RuIr (I4_1/amd, tetragonal) by DFT-PBEsol → mean atomic volume 14 Å³/atom
Cu2HfS2Se (001) surface (C2/m, monoclinic), 13.3 Å film by DFT-PBEsol → E_vac − E_VBM 4.5 eV
GeSiCSn (Pmm2), (010) surface, 5.6 Å film by HSE12s → electronic DOS in a window of about ±0.2 eV centered on the Fermi energy 0.326 states/eV per atom
FeCo3B4 (Pm, monoclinic) by DFT-PBEsol → K0 325 GPa
Sc3Ru2Ir (10-10) surface (P-3m1, trigonal), 7.8 Å film by MS-PBEl → work function Φ 3.6 eV
RuPd2Pt6 (Immm, orthorhombic) by DFT-r2SCAN (remark: doubtful: the cells may be in different spin or electronic states, so their differences needn't come from the stated change) → mean atomic volume 15 Å³/atom
ScSCl (Pmmn, orthorhombic), freestanding sheet, 2 layers by DFT (LDA) → theoretical minimum vertical band gap 1.916 eV
Lu2ZrO5, (001) thin film, about 11 Å thick (on the ordered crystal's own axes) by DFT-HSE06 → conduction band minimum below the vacuum level 1.1 eV